Simulation summary

* Y<sub>3</sub>RhAgPdGa<sub>3</sub> (space group P-6), -0.75% uniaxial strain along [11-20]: DFT (PBEsol) average volume per atom 19.3 Å^3/atom
* BaNi<sub>3</sub>Si (space group P4/nmm), on the lattice of BaAu3Si: r2SCAN meta-GGA calculated bandgap 0.00 eV